Calculated properties

With DFT-HSE06, we obtain for Ag₂CuF₄ (Cmmm) a calculated energy gap of 1.6 eV.
With DFT-HSE06, we obtain for K₂MnVF₆ (Fm-3m) a calculated energy gap of 3.2 eV.
Calculations on Cs₃LiFeO₄ (Cc) with DFT-HSE06 yield a calculated energy gap of 2.7 eV.
Calculations on Fe₆Ni₅Ga (Immm) with DFT-r2SCAN yield a calculated energy gap of 0.0 eV.